Simulation summary

## GeSi7C8 [P3m1, No. 156], under uniaxial strain of -1.5% in the [0001] direction
HSE06@PBE results
calculated band-gap energy: 3.0 eV